Computed values

Pb3GeTe12 in I4/mmm
functional: r²SCAN
energy of formation: -0.1 eV/atom

Mo₂Ta₅, (001) slab, about 14 Å thick ({310} on the underlying cubic axes)
functional: r²SCAN
density of states within about 0.2 eV of the Fermi level: 0.793 states/eV per atom

Br₂Cs₂I₄U in I4/mmm, tetragonal
functional: PET-OMat-S (machine-learned potential)
remark: doubtful: the cell and its end members may not have kept one structure
energy of mixing from Cs2UBr6 and Cs2UI6 in the Fm-3m structure: 0.637 meV/atom

CoPtW in Imm2, orthorhombic, neutral tungsten-on-cobalt antisite (W_Co), 27-atom cell, from the pure elements
functional: vdW-DF2
remark: doubtful: it includes the strain energy of another functional's geometry
defect formation energy: 2.4 eV

BeCdSe₂ in Pmn2₁, orthorhombic, (100) surface plane, 11.7 Å film
functional: WC
remark: doubtful: it includes the strain energy of another functional's geometry
surface energy: 0.5 J/m2

AsCoSc₂ in Amm2, orthorhombic, phosphorus dopant on an arsenic site (P_As), 1 in 6
functional: HSE06
density of states within about 0.4 eV of the Fermi level: 0.201 states/eV per atom

At₃KRb₂ in P-3m1, trigonal, (11-20) surface plane, 10.4 Å film
functional: HSE06
mean distance to the nearest neighbour: 3.635 Å
distance between the film's outermost nuclei: 8.201 Å
shortest distance between two atoms: 3.528 Å

Au₃GeSb in P-1, triclinic, (010) surface plane, 6.2 Å film
functional: MACE-MPA-0 (machine-learned potential)
remark: doubtful
surface energy: 0.3 J/m2

ordered WS₁.₅Se₀.₅ in P2₁/m, monoclinic, two-dimensional structure, 1 layer
functional: HSE06@PBE
calculated smallest direct gap: 2.272 eV

CoRhTiZn in F-43m, cubic, (110) surface plane, 8.3 Å film
functional: PBEsol
work function: 4.6 eV

PtS in P4₂/m, tetragonal, rhenium dopant on a platinum site (Re_Pt) (site 2 of 3), 1 in 16
functional: PBEsol
net spin moment of the cell: 2.995 μB
largest spin moment on one atom: 1.566 μB

LaRu₃Ta₂ in P4/mmm, tetragonal, (110) surface plane, 4.4 Å film
functional: HSE06
work function: 3.8 eV

AuCoIn in P3m1, trigonal, (11-20) surface plane, 6.7 Å film
functional: r²SCAN
remark: doubtful: it includes the strain energy of another functional's geometry
surface energy: 0.6 J/m2

gamma-AlTi, lutetium dopant on a titanium site (Lu_Ti), 1 in 16
functional: r²SCAN
density of states within about 0.4 eV of the Fermi level: 0.813 states/eV per atom

ordered Mg₀.₅Hg₀.₅Se in Cm, monoclinic, (010) surface plane, 6.4 Å film
functional: PBEsol
ionization energy: 5.7 eV

In₂IrRh in P4/mmm, tetragonal
functional: HSE06
density of states within about 0.4 eV of the Fermi level: 0.325 states/eV per atom

Ge₂Si₂Ti₃V in Pmmm, orthorhombic, neutral vacancy on the titanium sublattice (v_Ti) (site 3 of 3), 32-atom cell, from the pure elements
functional: vdW-DF2
remark: doubtful: it includes the strain energy of another functional's geometry
defect formation energy: 1.0 eV

CsCl-type AlCo, indium dopant on an aluminum site (In_Al), 1 in 16
functional: PBEsol
substitution energy: 2.1 eV

BiCu₈In₆Sb₃Sn₆ in Pm, monoclinic
functional: PBEsol
density of states within about 0.4 eV of the Fermi level: 0.372 states/eV per atom
energy of mixing from Cu4In3Sn3Sb2 and Cu4In3Sn3Bi2 in the R3m structure: 0.908 meV/atom

Cl₃InK₂ in Immm, orthorhombic
functional: HSE06
volume: 33 Å³/atom

Al₄InP₃Sb₂ in R3m, rhombohedral
functional: HSE06
volume: 25 Å³/atom

CuMnTe₂ in P-4m2, tetragonal, neutral interstitial copper (Cuᵢ), 32-atom cell
functional: LDA
density of states within about 0.4 eV of the Fermi level: 0.405 states/eV per atom
spin polarisation near the Fermi level: 74.15 %
net spin moment of the cell: 33.04 μB
largest spin moment on one atom: 4.409 μB

Al₁₂CoNi₃Ta₈ in R-3m, rhombohedral
functional: BEEF-vdW
volume: 15 Å³/atom

BiInO₃ in Pna2₁, orthorhombic, (100) surface plane, 11.9 Å film
functional: HSEsol
calculated band gap: 3.6 eV

ordered HfSe₁.₂₅Te₀.₇₅ in Pm, monoclinic
functional: r²SCAN+rVV10
remark: doubtful: it includes the strain energy of another functional's geometry
energy of formation: -1.3 eV/atom

MoCo8 in I4/mmm, (101) surface, 12.7 Å film
functional: BEEF-vdW
remark: doubtful
net moment: 1.1 μB/atom

Al₂Mn₂V₃ in R-3m, rhombohedral, (10-11) surface plane, 10.6 Å film
functional: PBEsol
mean distance to the nearest neighbour: 2.375 Å
distance between the film's outermost nuclei: 9.966 Å
shortest distance between two atoms: 2.309 Å

enargite-type Cu₃PS₄
functional: mTASK
calculated widest gap near the Fermi level: 1.928 eV
calculated gap between filled and empty levels: 1.928 eV

NSi₃Ti₅ in P6₃/mcm, hexagonal, neutral vacancy on the titanium sublattice (V_Ti) (17-fold site), 36-atom cell, from the pure elements
functional: MACE-MPA-0 (machine-learned potential)
defect formation energy: 3.5 eV

C₄Si₂TiW in P3m1, trigonal, (11-20) surface plane, 4.7 Å film
functional: HSE12s
remark: doubtful: it includes the strain energy of another functional's geometry
surface energy: 2.3 J/m2

perovskite LuGaO3 in Pnma, (001) surface, 10.3 Å film
functional: PBEsol
ionization energy: 6.3 eV

CaMgF4 in C2/c, (001) surface, 7.8 Å film
functional: HISS
ionization energy: 9.9 eV